DFT results

At the HSE06 hybrid DFT level, Si-site C near the boundary between SiO2 and polar-face 4H-SiC (4H-SiC(0001) Si-face/SiO2, interface no. 1, 5.8 Å on the semiconductor side) (remark: one site in one model; one charge is only metastable; this method missed its lab check) shows a transition level above valence band of 4H-SiC (+1/0) of -0.19 eV.
At the HISS level, an O-vacancy defect near the Al2O3–4H-SiC(0001) interface (0.8 Å into the amorphous Al2O3 from interface 1, the Si face, (0001), of 4H-SiC against Al2O3, at a site bonded to 1 Al + 1 Si) (remark: one site in one model; a metastable level in HSE06; includes a wider rearrangement of the stack; the same calculation in HSE06 missed its lab check) shows a transition level above valence band of 4H-SiC (+1/0) of 1.40 eV.